Simulation summary

Cd2 P4 Si1 Sn1 (I$\bar{4}$), (110)-plane biaxial strain: +2.4%; DFT-HSE06; calculated band gap: 1.66 eV